zircon (ZrSiO4), vacancy on the Si sublattice, charge -3, spin 1/2, about Cs symmetry, nucleus: Si with 4 O at 1.62 to 1.63 Å, 3.74 Å from the atom with the most spin; DD-PBE0 on HSE06 geometries (remark: this charge is never the stable one); integrated spin magnetization in the atom's Voronoi volume 0.009 electrons
adsorbate-free W(110), O atom (in ClMoO2; bonded to Mo, and to W of the surface; one of 2 alike) of reacted MoO2Cl2 (split into ClMoO2 (on W) and Cl (on W)), coverage 0.88 per nm²; RPBE ΔSCF on r²SCAN+rVV10 geometries (remark: not checked against measurements; other products may be lower); ΔEB(O 1s) relative to Mo-bonded O in MoO2Cl2 gas with the surface's pre-adsorption work function added -3.53 eV
OH-covered SiO2 (101) surface (α-cristobalite model) with 4.9 (Si-O)3Si-OH groups per nm², etch step (*CH2)2(*O)SiF + HF(g) + H2O(g) → (*CH2)(*O)SiF2 + *CH3 + H2O(g) (HF breaking the Si-C back bond, with H2O as the proton's relay; CH2 in place of two of the site's O neighbours), 1.63 nm² cell; r²SCAN+rVV10; lower bound on ν‡, the imaginary frequency at the saddle point 760 cm-1
polar o-Hf0.5Zr0.5O2 co-doped on the cation sublattice with Lu (3.12%) and Ta (3.12%), stress-free, one quasi-random Hf15Zr15LuTaO64 cell, lowest unconstrained path found for polarization reversal in 32 formula units; HSE06 on r²SCAN+rVV10 geometries; theoretical Eg (at the transition state) 5.6 eV
(10-14)[1-210] symmetrical tilt boundary in hexagonal close-packed ruthenium; PBEsol + Landauer transport (remark: the same calculation in r2SCAN missed its lab check); area-specific resistance 0.508 fΩ m²; average electron reflection coefficient 46.9 %; Landauer conductance per unit area 0.9240 ×10¹⁵ S/m²
Hf(HI)NI adsorbed on Hf/N-terminated HfN(100); r²SCAN+rVV10//rev-vdW-DF2 (remark: the same calculation in rev-vdW-DF2 missed its lab check; the program warned about an electronic state); reaction energy to form it from solid hafnium and gaseous HI, NH3 and H2 -3.75 eV
reaction MoClI(g) + e⁻ → MoCl(g) + I⁻(g); CCSD(T)//ωB97X-D3(BJ) (remark: not checked against measurements); thermodynamic threshold energy at 0 K -0.31 eV
reaction Ta(CH3O)* + H* → Ta* + CH3OH* on N-terminated ε-TaN(10-11); optB88-vdW//rev-vdW-DF2 (remark: this method puts whole depositions too far uphill); ΔrE for separately adsorbed species 2.31 eV
C40 niobium disilicide; DFT-PBEsol (remark: not checked against measurements); electron-phonon coupling strength λ 0.355; electron–phonon transport coupling parameter λtr for current along a 0.352; transport EPC constant λtr (c axis) 0.322; logarithmically averaged phonon energy ħω_log 28.4 meV
oxygen vacancy in amorphous Ga–Zn–O (Ga:Zn = 1:2), mean over 3 sites with 2 Ga + 2 Zn around the O site; DFT-HSE06 (remark: a learned potential made the glass; not checked against measurements); minimum single-hop barrier for vacancy migration, q = +2 0.74 eV
InGaZnO4 (amorphous, quench rate = 3 K/ps), O atom (of a hydroxyl; neighbours Ga at 1.98 Å (which has 5 O), Ga at 2.04 Å (5 O), Zn at 2.40 Å (5 O); H at 0.963 Å; 0.96 Å from the defect) at interstitial H (charge -1; as a hydroxyl; nearest metals Ga at 2.6 Å, Ga at 2.6 Å, Zn at 3.1 Å, Zn at 3.1 Å and Zn at 3.2 Å); r²SCAN ΔSCF (remark: a learned potential made the glass; metals trap two of the electrons, and in HSE06 such forms are almost never as stable as charge +1; includes a lasting rearrangement of the glass; without the cell's charged background, about 0.2 eV higher per unit of positive charge); O 1s XPS binding energy shift vs. the mean over O atoms in the defect-free film 1.63 eV
aqueous cleavage of the Ga-O bond of Ga(OH)2(H2O)-OSn(OH)3 (a cluster model of an oxide of In, Ga, Zn or Sn, such as IGZO or ITO) by H2O2 (keeping its O-O bond), 3 further explicit waters, etchant at 1 mol/L, a path on which the metal first binds the new group; ωB97M-V/SMD//B3LYP-D4 (remark: this method missed its lab check; the metal has fewer neighbors than in many solids, so may react far more easily than its film; the metal may hold too few waters; ωB97M-V's barriers on metals are below measured ones; forms with a further bridge, which can be much lower, were left out); gas-phase electronic contribution to the activation free energy at 25 °C 79.6 kJ mol⁻¹; continuum solvation contribution to the Gibbs energy of activation at 25 °C -20.7 kJ mol⁻¹; zero-point correction to the Gibbs free energy barrier at 25 °C -0.8 kJ mol⁻¹; ΔH_therm contribution to ΔG‡(25 °C) -1.5 kJ mol⁻¹; entropic barrier −TΔS‡ at 25 °C 2.7 kJ mol⁻¹
reactant complex of the gas-phase reaction Si(CH3)2(N(CH3)2)2 + SiH3NHSiH3 → Si(CH3)2(N(CH3)2)(N(SiH3)2) + HN(CH3)2, singlet; second reactant: a molecular model of an imide bridge; surface modeled: silicon nitride; r²SCAN-D4//ωB97X-D3(BJ) (remark: not checked against measurements); relative enthalpy at 298 K (vs. separated reactants) -30.3 kJ mol⁻¹
Au on Pt's site beside a vacancy of Se in free-standing monolayer 1T-PtSe2; r²SCAN+rVV10 (remark: such values missed their lab check); (1+/0) defect level above the top of the valence band 0.31 eV; (1+/0) defect level below the bottom of the conduction band 1.27 eV; position of the +1/0 defect transition level relative to E_vac -5.64 eV; (0/1-) defect level above the top of the valence band 1.14 eV; (0/1-) defect level below the bottom of the conduction band 0.43 eV; position of the 0/-1 defect transition level relative to E_vac -4.81 eV
hydroxylated (-111) surface of monoclinic ZrO2, with 4.5 bridging OH groups per nm², reaction O-H* + HfCl4 → O-HfCl3* + HCl, 1.33 nm² cell, gas at 10 Pa; transition-state theory on HSE06-D3(BJ)//r²SCAN+rVV10 (remark: r2SCAN+rVV10 missed its lab check on sticking probabilities; a higher saddle may lie on the way; an unconfirmed saddle; includes a rearrangement of the surface; the saddle covers only part of the step; the saddle may be that of another motion; with estimated vibrations); Arrhenius Ea of the reaction from the adsorbed state at 250 °C 1.08 eV; base-10 logarithm of the unimolecular rate constant from the adsorbed state in s⁻¹ at 250 °C 2.8
beta-Ga2O3 (C2/m), Fe on Ga's site, charge +1, spin 2, on the Ga site with 6 O at a mean 2.00 Å, about C1 symmetry, nucleus: Ga with 6 O at 1.92 to 2.15 Å, 3.11 Å from the atom with the most spin; r²SCAN on HSE06 geometries (remark: the ground state is unsure; the isotropic part lacks core polarization; in a test radical the isotropic part was over 25% off the all-electron value); ⁶⁹Ga isotropic hyperfine coupling 5.21 MHz; b(⁶⁹Ga) (axial hf term, A∥ = a + 2b) 0.82 MHz
gold (Fm-3m, No. 225), freestanding 0.62-nm-thick (100)-oriented thin film, 3 atomic layers, 300 K, current along [001]; PBEsol + non-self-consistent spin-orbit coupling on rescaled r²SCAN geometries (remark: not checked against measurements); ballistic conductance per unit width 7.80 G₀/nm; ballistic conductance per unit area 0.987 ×10¹⁵ S/m²; ballistic conductance per unit area relative to bulk 1.12; bulk-normalized conductivity (CRTA, same τ as bulk) 1.08
Mo(110) bearing 0.9 terrace F per nm², etch step *MoF3 + *F → MoF4(g) (the Mo is an adatom, and takes F from the terrace), 1.12 nm² cell; r²SCAN+rVV10 (remark: not checked against measurements; the open-shell product is less sure); ΔE to the separated products 4.20 eV
amorphous WO3 with 4.1 OH per nm² (a model of tungsten's native oxide), reaction C3H9Si* + H2 → C3H10Si + H* at a full inhibitor layer of (dimethylamino)trimethylsilane (bound by SiMe3(NMe2) + H* → SiC3H9* + C2H7N; 2.7 per nm²), 1.46 nm² cell; r²SCAN+rVV10 (remark: one patch of a glass that a learned potential made); Bader charge on the reacting O atom in the transition state -1.03 e; Bader charge on the reacting Si atom in the transition state 2.90 e
amorphous Si3N4 with surface densities of 4.3 NH2 and 4.3 NH per nm², reaction N-H* + MoO2Cl2 → N-MoO2Cl* + HCl at a full inhibitor layer of butyltrihydroxysilane (bound by Si(nBu)(OH)3 + NH2* → SiC4H11O3* + NH3; 3.4 per nm²), less one molecule per cell,, 1.16 nm² cell, gas at 10 Pa; transition-state theory on ωB97M-V//r²SCAN+rVV10 (remark: not checked against measurements; an unconfirmed saddle; its edge-sharing tetrahedra may be unusually reactive; one patch of a glass that a learned potential made; the reference layer relaxed to a lower form; the slab has a lower form; with estimated vibrations); Arrhenius Ea of the reaction from the adsorbed state at 400 °C 0.45 eV; base-10 logarithm of the unimolecular rate constant from the adsorbed state in s⁻¹ at 400 °C 9.9; lg of the reactive collision probability at the surface at 400 °C -1.7
beta-silicon carbide, Be at the Si position, charge -1, 1 unpaired electron, no free-carrier scattering, 1e20 defects/cm³; HSE06 (partly with r²SCAN force constants) + T-matrix and Boltzmann transport (remark: the same calculation in r2SCAN missed its lab check on dopants that give free carriers; the defect's scattering is probably a little low; leaves out scattering by the defect's spin or reorientation; may not be converged in the phonon mesh; from a small supercell, whose images affect the defect strongly); lattice thermal conductivity at 300 K with defect scattering from force-constant changes only 277 W/m-K
Ge in place of one Ni atom in the top plane of the ferromagnetic Ni(100) surface; BEEF-vdW on rescaled rev-vdW-DF2 geometries (remark: the same calculation in rev-vdW-DF2 missed its lab check on pure metals); substitution energy ΔE_sub (Ge source: solid Ge, Ni sink: bulk ferromagnetic Ni) -1.51 eV; segregation energy relative to the equivalent site 5.2 Å below the surface (negative if this site is favored) -0.69 eV
gaseous iPrCpH, name: 1-isopropylcyclopentadiene; binary-encounter-Bethe (BEB) theory on Hartree-Fock orbitals with an ωB97M-V threshold (remark: not checked against measurements); total electron-impact ionization cross section at 50 eV 17.8 Å²; total electron-impact ionization cross section at 70 eV 18.9 Å²; total electron-impact ionization cross section at 100 eV 18.4 Å²; total electron-impact ionization cross section at 200 eV 14.6 Å²; total electron-impact ionization cross section at 500 eV 8.51 Å²; total electron-impact ionization cross section at 1000 eV 5.15 Å²
wurtzite GaN with 8.33% Mg and 8.33% Ti on the cation sublattice, (0001) film at -2% biaxial strain, one quasi-random Ga40Mg4Ti4N48 cell; DFT (LDA) (remark: not checked against measurements); electromechanical coupling coefficient k_t² 1.3 %
wurtzite ZnO:Ga with 8.33% cation-site substitution and 4.17% of cation sites vacant for charge compensation, stress-free, one quasi-random Zn42Ga4O48 cell; r²SCAN+rVV10 (remark: not checked against measurements); open-circuit longitudinal sound velocity along the c axis 6.19 km s⁻¹
threefold-coordinated Si atom bonded to two Ge and one O close to the interface between a HfO2/SiO2 bilayer and Si0.75Ge0.25(001) epitaxially strained to Si, 0.4 Å into the Si0.75Ge0.25 from interface 4, the lower (001) face of Si0.75Ge0.25 against SiO2, total charge 0, reaction: Si-H + NH3 → Si-NH2 + H2; DFT-HSE06 (remark: one path at one site in one model; the molecule starts bonded to another atom; the products have a lower arrangement; not checked against measurements); EFS − EIS 1.40 eV
surface vacancy V_Al on Al-terminated Al3Ti(110) (D0_22 structure), ideal cut, lowest-energy termination; RPBE (remark: the same calculation in r2SCAN missed its lab check on pure metals' adatoms; uses lower magnetic states in which it wasn't relaxed); migration energy Em for motion along [-110] 0.63 eV; sum of formation and migration energies for diffusion along [-110], stoichiometric composition at 300 °C 1.91 eV; barrier height for migration crosswise to [-110] 0.98 eV; Q⊥ (E_f + Em) for diffusion perpendicular to [-110], stoichiometric crystal at 300 °C 2.26 eV
pair of neutral Mg and P atoms in vacuum, lowest electronic state found, relative to the separate atoms; scalar-relativistic CCSD(T) (remark: not checked against measurements); pair interaction energy at an interatomic distance of 0.125 Å 9282.5 eV; pair interaction energy at an interatomic distance of 0.15 Å 6843.4 eV; pair interaction energy at an interatomic distance of 0.2 Å 4029.3 eV; pair interaction energy at an interatomic distance of 0.25 Å 2534.8 eV; pair interaction energy at an interatomic distance of 0.3 Å 1687.6 eV; pair interaction energy at an interatomic distance of 0.35 Å 1185.1 eV
the aqueous cleavage of the B-O bond of B(OH)F-OSi(OH)3 (a cluster model of borosilicate glass) by OH⁻, 3 further explicit waters, etchant at 1 mol/L, associative path; ωB97M-V/C-PCM//B3LYP-D4 (remark: this method missed its lab check; the change with temperature is unreliable); log10 of the per-bond transition state theory rate in s⁻¹ at 80 °C in 1 M etchant 3.3
cyclo[CH(SiCl)CHCHCHCH]* → cyclo[CH(Si)CHCHCHCH]* + Cl* on Ni/Si-terminated NiSi(111); optB88-vdW//rev-vdW-DF2 (remark: the same calculation in rev-vdW-DF2 missed its lab check); activation barrier relative to the adsorbed reactant 0.37 eV
3C-gallium phosphide, phosphorus–gallium divacancy, charge +1, spin 1/2, about Cs symmetry, nucleus: Ga with 4 P at 2.34 to 2.41 Å, 5.77 Å from the atom with the most spin, mean of 2 alike; DFT-HSE06 (remark: the isotropic part lacks core polarization); principal value of A(⁶⁹Ga) closest to zero 35.0 MHz; intermediate-magnitude principal value of the ⁶⁹Ga hyperfine tensor 35.6 MHz; largest-magnitude principal value of the ⁶⁹Ga hyperfine tensor 50.4 MHz
a shorted capacitor of polar (Pca21) Hf0.5Zr0.5O2 (111) between Ru(0001) electrodes, 6 cation planes thick, ordered alloy, hcp Ru strained to fit the film, abrupt single-domain model, polarization counted from cubic fluorite, polarized from bottom to top, with one O vacancy just under cation plane 3 from the bottom (by its place in the cubic fluorite), on a site that is fourfold in the bulk, one per 45 Å², neutral cell; PBEsol on r²SCAN+rVV10 geometries (remark: not checked against measurements); VFE (uncorrected, relative to O2 at 0 K) 6.07 eV